Computed values

1. InSbTe4 (100) [C2/m, #12], 11.1 Å thick film: PBEsol work function φ 5.01 eV